A Ga atom (bonded to 4 O; 2.76 Å from the defect) at an O vacancy holding two H (charge +2; as one H on metal and a hydroxyl; the missing O was bonded to 3 Ga; nearest metals Ga at 1.5 Å, Zn at 2.9 Å, Ga at 3.0 Å, Ga at 3.0 Å and Ga at 3.0 Å) in amorphous In-Ga-Zn oxide (In:Ga:Zn = 1:4:1) was studied in r2SCAN (remark: such values missed their lab check; a learned potential made the glass; includes a lasting rearrangement of the glass), where its C_Q(⁷¹Ga) equals 26.3 MHz and its quadrupolar asymmetry parameter η$_{Q}$ equals 0.29.
Within r2SCAN, a Ga atom (bonded to 4 O at 1.87 to 1.91 Å) in amorphous In-Ga-O with In:Ga = 1:2 (defect-free quenched configuration #5) (remark: such values missed their lab check; a learned potential made the glass) is found to have a C_Q(⁷¹Ga) of 12.2 MHz and a quadrupolar asymmetry parameter η$_{Q}$ of 0.62.
Within r2SCAN, a Ga atom (bonded to 5 O at 1.85 to 1.99 Å) (the lower in coupling of 2 such) in amorphous Ga-Zn-O with Ga:Zn = 5:1 (defect-free quenched configuration #6) (remark: such values missed their lab check; a learned potential made the glass) is found to have a C_Q(⁷¹Ga) of 7.6 MHz and a quadrupolar asymmetry parameter η$_{Q}$ of 0.33.
Within HSE06 on r²SCAN geometries, a Ga atom (bonded to 4 O at 1.86 to 1.90 Å) in amorphous In-Ga-O with In:Ga = 1:5 (defect-free quenched configuration #7) (remark: such values missed their lab check; a learned potential made the glass) is found to have a C_Q(⁷¹Ga) of 18.7 MHz.